Within PBEsol, CoSi2 in the type-B orientation on silicon with a substrate doping of 3 × 10²⁰ cm⁻³ is found to have a W_sep of 3.14 J/m².
the TiN-gated stack (high-k: 2.76 nm HfO2, IL: 0.4 nm SiO2) incorporating 2 N (O plane) and 4 Ir (contact plane) was studied in PBEsol rigid separation, where its W_sep equals 5.12 J/m².
MoC on 1.8 nm HfO2 and 0.4 nm SiO2, cap plane with 1 Sc, oxygen plane with 3 N, contact plane with 2 Re was studied in PBE, where its W_sep equals 6.39 J/m².
Within PBEsol, type-A epitaxial NiSi2 on 2.5 × 10²⁰ cm⁻³ doped Si with 1/3 indium occupancy in plane 2 is found to have a W_sep of 2.54 J/m² and a Fermi-level penetration into the slab's own bands of 0.0039 eV.
Within PBE, Cu Σ5(310) GB + Y is found to have a W_sep of 2.87 J/m², a solute segregation energy of -2.04 eV per solute, a ΔE_seg of the most weakly bound solute of -2.04 eV and a grain boundary excess volume per unit area of 1.37 Å.
Within PBEsol rigid separation, the HfN gate on 2.4 nm HfO2 with a 0.5 nm SiO2 interfacial layer and 2 N in the oxygen plane is found to have a W_sep of 6.14 J/m².
TiC/HfO2/SiO2 MOS structure (t_HfO2 = 1.8 nm, t_SiO2 = 0.7 nm) containing 3 oxygen-plane and 4 contact-plane vacancies plus 4 second-plane N was studied in PBEsol, where its W_sep equals 10.5 J/m².